Computed values

Compound; Case; Theory; no-phonon line energy for hole trapping by the defect in charge state 0 [eV]; Relaxation energy E_rel (hole capture, initial charge 0) [eV]; Average phonon energy ⟨ħω⟩ for hole trapping at a defect of charge 0 [meV]; Huang–Rhys factor (lower bound) for hole capture in the 0 charge state; Classical barrier ΔE_b for non-radiative hole capture in the 0 charge state [eV]; Emission maximum assuming radiative hole capture by a center of charge 0 [eV]
thortveitite-type scandium disilicate; F at the O position, Wyckoff 8j, x = 0.24, y = 0.16, z = 0.21; r2SCAN with HSE06 band edges; 5.15; 1.08; 81; 13.2; 3.87; 4.08